Simulation summary

MgGeN₂ (magnesium germanium nitride) [I4̄2d, tetragonal]
functional: PBEsol
average electron effective mass: 0.23 m_e

Hf2Pt2GaBi [I-42d]
functional: r2SCAN+D3(BJ)-ATM
average electron effective mass: 0.70 m_e

Mg₅VO₆ [C2/m, monoclinic]
functional: LDA+U
average electron effective mass: 0.35 m_e

NaLi₃N₁₂ [C2/m, monoclinic]
functional: PBEsol
remark: doubtful: the cell isn't fully relaxed
average electron effective mass: 1.22 m_e

Zn₂InPN₄ [Pmn2₁, orthorhombic]
functional: r2SCAN
average electron effective mass: 0.26 m_e

NaSr₃PbB₃N₆ [R3̄m, rhombohedral]
functional: PBEsol
average electron effective mass: 0.60 m_e

CsRbSr2Sb2 [P4mm]
functional: AK13
remark: doubtful
average electron effective mass: 1.50 m_e

LiMgCl₂Br [P2₁/m, monoclinic]
functional: r2SCAN
average electron effective mass: 0.38 m_e

MgAs3P [Pc]
functional: r2SCAN+rVV10
average electron effective mass: 0.33 m_e

V₂OH₂F₂ [C2/c, monoclinic]
functional: PBEsol
average electron effective mass: 2.08 m_e

MgCN₂ (magnesium cyanamide) [I4̄2d, tetragonal]
functional: HSE06
average electron effective mass: 0.72 m_e

ScInAl2N4 [C2/m]
functional: PBEsol
average electron effective mass: 0.57 m_e

InGaNb2O8 [P2]
functional: OFR2
average electron effective mass: 1.32 m_e

CdSiAsP [I2₁2₁2₁, orthorhombic]
functional: vdW-DF-cx
average electron effective mass: 0.17 m_e

AgCoCl₃ [Cmc2₁, orthorhombic]
functional: r2SCAN+D3(BJ)
remark: not the ground state; doubtful: two programs disagree under rVV10
average electron effective mass: 3.30 m_e

Bi₄Se₄I₃Cl [Pm, monoclinic]
functional: PBEsol
average electron effective mass: 0.30 m_e